Q: What does PBEsol give for the yttrium aluminum carbide Y<sub>5</sub>Al<sub>3</sub>C<sub>4</sub> in P4/mbm (DFT-r2SCAN optimised crystal structure)?
A: The areal ballistic conductance for transport normal to the (001) plane is 0.309 ×10¹⁵ S/m², the areal ballistic conductance for transport normal to the (100) plane is 0.196 ×10¹⁵ S/m², the areal ballistic conductance for transport normal to the (110) plane is 0.207 ×10¹⁵ S/m², the areal ballistic conductance for transport normal to the (101) plane is 0.303 ×10¹⁵ S/m² and the areal ballistic conductance for transport normal to the (111) plane is 0.296 ×10¹⁵ S/m².

Task: estimate the ωB97M-V//r²SCAN+rVV10 result for the reaction O-GaMe2* + H2O → O-GaMe(OH)* + CH4 (co-reactant's ligand exchange; following O-H* + GaMe3 → O-GaMe2* + CH4; the grafted Ga is bonded to one O and one OH of the surface) on bixbyite In<sub>2</sub>O<sub>3</sub>(111) with a bridging hydroxyl coverage of 3.4 OH/nm² (A = 1.78 nm² per surface cell) (remark: not checked against measurements).
Answer: precursor-state adsorption energy before reaction (negative = bound) -1.08 eV, energy change on going from the separated reactants to the separated products -0.05 eV, reaction energy from separated reactants to separated products, best site found -1.06 eV, reaction energy excluding product desorption (separated reactants to adsorbed products) -0.30 eV and energy required to desorb the gaseous product 0.25 eV